First-principles data

Calculations on a surface Ir atom (bonded to 9 Ir, and to Sn of the adsorbate; level with the adsorbate-free surface's top heavy atom) beside intact adsorbed SnCl4 on bare (111)-oriented iridium surface (areal coverage of 0.98 per square nanometer) with r2SCAN ΔSCF on r2SCAN+rVV10 geometries (remark: its lab check passed, but had no case like this; partly dissociated, with a bond stretched by over 18%; at best metastable, as a reacted form is lower) yield an Ir 4f7/2 binding energy (referenced to the Fermi level, calibrated to one measured line) of 60.24 eV, a binding energy offset of the iridium 4f7/2 photoemission peak from the substrate's own peak of -0.57 eV, an initial-state contribution to the Ir 4f7/2 core-level shift relative to the substrate peak of -0.69 eV and a final-state term of ΔE_B(Ir 4f7/2) relative to the substrate peak of 0.12 eV.